Calculated properties

- reaction of adsorbed cyclo[CCHCH₂CHCHCHCHCH] with adsorbed O to adsorbed cyclo[CCCH₂CHCHCHCHCH] and OH on Rh(100): optB88-vdW//rev-vdW-DF2 (remark: not checked against measurements) reaction energy relative to isolated adsorbed species, without coadsorbate interactions -0.15 eV
- reaction Al(C2H5)2(acac)* → Al(C2H5)(acac)* + C2H5* on Al/Cu-terminated θ-CuAl2(101), acac: acetylacetonate: r2SCAN+rVV10//rev-vdW-DF2 (remark: this method puts whole depositions too far uphill) reaction energy relative to isolated adsorbed species, without coadsorbate interactions -0.67 eV
- reaction ZrI₄* + SiI₃* → ZrI₃* + SiI₄* on Si-terminated ZrSi₂(021) (axes c < a < b): rev-vdW-DF2 (remark: this method puts whole depositions too far uphill) reaction energy relative to isolated adsorbed species, without coadsorbate interactions 0.20 eV
- reaction Si2H6* → 2 SiH3* on Si-terminated tetragonal WSi2(112) precovered with 14.5 Si per nm², cell cross-section 1.24 nm^2: RPBE//rev-vdW-DF2 (remark: not checked against measurements; the surface itself rearranges; the layer rearranges into a lower form than its reference; an adsorbed state may be short-lived; the search may have missed a lower arrangement of the layer) reaction energy relative to isolated adsorbed species, without coadsorbate interactions -1.52 eV
- amorphous Hf2Si2O5N2, reaction Hf-O + H2 → Hf-H + H-O of one molecule with one Hf-O bond, at one 1.96 Å bond picked for a low transition state, with the attacked Hf bonded to 4 O and 2 N, and the leaving O to 1 Si and 1 Hf at an angle of 131° to the bond: PBE0-D3(BJ) on r2SCAN+rVV10 geometries (remark: the same calculation in r2SCAN+rVV10 missed its lab check on reaction energies; a learned potential made the glass; other bonds change too; the search is unsure in glasses with a metal; the attacked bond doesn't fully break) product-state energy with the free molecule plus empty glass as the zero of energy (negative = more stable) 0.66 eV
- c-[CCCH₂CH₂CH(O)CCHCH]* → CHCHCCH(O)CH₂CH₂CC* on Ir(100): RPBE//rev-vdW-DF2 (remark: not checked against measurements) reaction energy relative to isolated adsorbed species, without coadsorbate interactions -0.90 eV
- amorphous SiO2 with one OH group to six Si (modelled as Si36O75H6), reaction Si-OH + H2S → Si-SH + H2O of one molecule with one Si-OH bond, mean over 3 typical bonds: rev-vdW-DF2 on r2SCAN+rVV10 geometries (remark: the same calculation in r2SCAN+rVV10 missed its lab check on reaction energies; the glass is a bond-switching model) net reaction energy (zero at infinitely separated molecule and glass, byproduct evolved as free gas, exothermic negative) 0.59 eV
- α-quartz SiO₂(10-10) with a vicinal silanol density of 7.6 nm⁻², etch step (*O)2SiF2 + HF(g) + NH3(g) → (*O)SiF3 + *OH + NH3(g) (HF breaking the Si-O back bond, with NH3 as the proton's relay; once the site has reacted with 1 HF), supercell cross-section 1.31 nm²: rev-vdW-DF2//r2SCAN+rVV10 (remark: not checked against measurements) net energy change from isolated reactants to isolated products -0.06 eV, E(separated products) − E(separated reactants) at the best site found -0.56 eV, energy of reaction from infinitely separated reactants to surface-bound products prior to desorption -0.67 eV
- bare hexagonal La₂O₃(0001), etch step *La + *OH + HF(g) → *La-F + H2O(g) (HF turning OH into H2O; once the site has reacted with 1 HF), supercell cross-section 1.20 nm²: rev-vdW-DF2//r2SCAN+rVV10 (remark: not checked against measurements) net energy change from isolated reactants to isolated products -0.69 eV
- transfer of one I atom from adsorbed Al(Me-amd)I2 to the Al/Ir-terminated IrAl(110) surface to give adsorbed Al(Me-amd)I, Me-amd: N,N'-dimethylacetamidinate: r2SCAN+rVV10//rev-vdW-DF2 (remark: this method puts whole depositions too far uphill; an adsorbate has partly split) reaction energy relative to isolated adsorbed species, without coadsorbate interactions -0.71 eV
- Al(N(CH₃)₂)2F* → Al(N(CH₃)₂)2* + F* on the Al/Ru-terminated RuAl(110) surface: r2SCAN+rVV10//rev-vdW-DF2 (remark: this method puts whole depositions too far uphill; the slab's lower magnetic state isn't used) reaction energy relative to isolated adsorbed species, without coadsorbate interactions 1.23 eV
- the reaction Al(C2H5)2(Cp)* → Al(C2H5)(Cp)* + C2H5* on Al/Cu-terminated η2-CuAl(001) (axes b < c < a): RPBE//rev-vdW-DF2 (remark: this method puts whole depositions too far uphill; an adsorbate's ring lies on the surface, and has nearly left its metal) reaction energy relative to isolated adsorbed species, without coadsorbate interactions -0.45 eV